First-principles data

Q: What does r²SCAN give for the (100) surface of BaTi6O13 (P-1)?
A: The surface energy is 0.75 J/m².